Calculated properties

| compound | symmetry | case | theory | remark | result |
|---|---|---|---|---|---|
| reaction of adsorbed BH3 with adsorbed Cl to give adsorbed BH2 and adsorbed HCl on Ru(0001) pre-covered with 5.9 Cl atoms per nm² | - | 1.02 nm² cell | harmonic transition-state theory on optB88-vdW//rev-vdW-DF2 | the same calculation in rev-vdW-DF2 missed its lab check on clean surfaces' barriers | log₁₀(k1/s⁻¹), forward step, per site with θ = 1 for each adsorbed reactant, T = 200 °C -5.5; log₁₀(k1/s⁻¹), forward step, per site with θ = 1 for each adsorbed reactant, T = 300 °C -2.3; log₁₀(k1/s⁻¹), forward step, per site with θ = 1 for each adsorbed reactant, T = 400 °C 0.0; log10 of the reverse reaction rate per site in s⁻¹ at unit coverages and 300 °C 3.2 |
| wurtzite AlN co-doped with Ga (12.5% of cation sites) and Y (12.5% of cation sites) | - | stress-free, one quasi-random Al36Ga6Y6N48 cell, uniform polarization reversal through the layered hexagonal structure | DFT-LDA | not checked against measurements | energy barrier to polarisation reversal, ΔEb 204.7 meV per formula unit; ΔE between final and initial polarization states, E_final − E_initial, with dopants kept on their original sites -1.8 meV per formula unit |
| the aqueous oxidation of the Al-Sb bond of Al(OH)2(H2O)-SbH2 (a cluster model of AlSb) by H2O2 | - | 3 further explicit waters, etchant at 1 mol/L, multistep oxidation | ωB97M-V/C-PCM//B3LYP-D4 | this method missed its lab check; includes the metal's uptake of water; the metal may hold too few waters | free energy of the hydrogen-transfer transition state TS2 with respect to the isolated reactants at 25 °C 21.6 kJ/mol; relative free energy of the third TS with respect to the separated reactants, Sb-O forms, Al-Sb breaks, O-O breaks and H transfers, 25 °C 27.0 kJ/mol |
| CHCHCHCHCHCH* → CHCHCHCCHCH* + H* on Rh(100) | - | - | rev-vdW-DF2 | - | r(C···H) of the scissile bond in the transition structure 1.61 Å; TS imaginary mode frequency with a frozen slab (absolute value) 766 cm⁻¹; net atomic Bader charges summed over the adsorbate in the transition state -0.58 e; change in forward activation energy on including zero-point energy -0.13 eV |
| clean (110)-oriented InP surface | - | reaction AsH3(g) → AsH2* + H* (dissociative adsorption; AsH2 goes to the In atom and H to the P atom) at two top atoms that face each other across a trough (bare In and bare P), 1.47 nm² cell | r2SCAN+rVV10 | - | zero-point vibrational energy (ZPVE) correction to the barrier from the adsorbed state -0.10 eV; ΔZPE‡ relative to the separated reactants -0.05 eV; change in zero-point energy upon adsorption, before any reaction 0.05 eV; zero-point correction to the reaction energy from the separated reactants to the product 0.04 eV |
| cobalt | P6_3/mmc | freestanding 0.79-nm-thick (0001)-oriented thin film, 4 atomic layers, with 9.6 O atoms/nm² adsorbed in an ordered layer on the top face, 300 K, current along [11-20] | DFT (PBEsol) | not checked against measurements | ballistic conductance per unit width for a Fermi level shift of -0.2 eV 9.35 G₀/nm; ballistic conductance per unit width for a Fermi level shift of -0.1 eV 8.94 G₀/nm; ballistic conductance per unit width for a Fermi level shift of +0.1 eV 9.09 G₀/nm; ballistic conductance per unit width for a Fermi level shift of +0.2 eV 9.02 G₀/nm |
| Ga on As's site near the interface of Al2O3 on In0.5Ga0.5As(110) | - | 3.1 Å into the In0.5Ga0.5As from interface 1, the upper (110) face of In0.5Ga0.5As against Al2O3, at a site bonded to 2 Ga + 2 In | HSE06 hybrid DFT | one site in one model | total spin magnetization in charge state 0 0.00 Bohr magnetons; nearest-neighbor distance of the Ga atom, to Ga, charge state 0 2.381 Å; partial charge of the gallium atom from intrinsic atomic orbitals, charge state 0 -0.35 e |
| substitutional Al on the Si site near the interface of Si3N4 on the polar faces of Al0.25Ga0.75N | - | 2.6 Å into the amorphous Si3N4 from interface 1, the metal face, (0001), of Al0.25Ga0.75N against Si3N4, at a site bonded to 4 N | HSE06 hybrid DFT | one site in one model; involves a charge at which the stack's own anions bond to each other; the defect moves or rebonds away from this site; not converged with the cell's size; this method missed its lab check | position of the vertical +2 → +1 level above the top of the valence band of Al0.25Ga0.75N 1.97 eV; lattice relaxation energy following the vertical +2 → +1 transition 0.91 eV; position of the vertical +1 → +2 level above the top of the valence band of Al0.25Ga0.75N 0.35 eV; lattice relaxation energy following the vertical +1 → +2 transition 0.72 eV; configuration coordinate displacement ΔQ for the +2/+1 transition 2.0 amu^½ Å |